Calculated properties

AMSET (on r2SCAN's bands) predicts that ilmenite-type TiSnO3 (R-3) has a mobility of electrons in the cell of 21.8 cm²/(V s) and a mobility of holes in the cell of 146.4 cm²/(V s).
AMSET (on r2SCAN's bands) gives Li2BeSiO4 (Pc) a mobility of electrons in the cell of 139.9 cm²/(V s) and a mobility of holes in the cell of 8.0 cm²/(V s).
AMSET (on r2SCAN's bands) predicts that CdBaPF (P4/nmm) (light: 620, lifetime: 1, gap: HSE06, bands: semilocal) has a mobility of electrons in the cell of 67.5 cm²/(V s) and a mobility of holes in the cell of 15.0 cm²/(V s).
AMSET (on r2SCAN's bands) predicts that SnP2Se6 (R3) has a mobility of electrons in the cell of 160.5 cm²/(V s) and a mobility of holes in the cell of 19.7 cm²/(V s).
AMSET (on r2SCAN's bands) gives Ba2PCl (R-3m) a mobility of electrons in the cell of 18.7 cm²/(V s) and a mobility of holes in the cell of 0.8 cm²/(V s).
AMSET (on r2SCAN+U's bands) gives Hg2MgSe3 (Cmc2_1) (light: lamp, lifetime: 1, gap: HSE06, bands: semilocal) a mobility of electrons in the cell of 382.0 cm²/(V s) and a mobility of holes in the cell of 10.1 cm²/(V s).
AMSET (on r2SCAN's bands) gives PS2 (P2_1) a mobility of electrons in the cell of 29.9 cm²/(V s) and a mobility of holes in the cell of 22.5 cm²/(V s).
AMSET (on r2SCAN's bands) predicts that Ag4SO4Te (P2_13) has a mobility of electrons in the cell of 51.5 cm²/(V s) and a mobility of holes in the cell of 1.6 cm²/(V s).
AMSET (on r2SCAN's bands) gives Ga2Ag2Se3S (C2) a mobility of electrons in the cell of 469.2 cm²/(V s) and a mobility of holes in the cell of 42.3 cm²/(V s).
AMSET (on r2SCAN's bands) gives silicon monoselenide (Cmc2_1) (light: sun, lifetime: 1, gap: HSE06, bands: semilocal) a mobility of electrons in the cell of 62.2 cm²/(V s) and a mobility of holes in the cell of 27.0 cm²/(V s).
AMSET (on r2SCAN's bands) gives ZnCd2S3 (Imm2) a mobility of electrons in the cell of 269.3 cm²/(V s) and a mobility of holes in the cell of 22.9 cm²/(V s).
AMSET (on r2SCAN's bands) gives half-Heusler ZrPdGe (F-43m) a mobility of electrons in the cell of 166.8 cm²/(V s) and a mobility of holes in the cell of 111.7 cm²/(V s).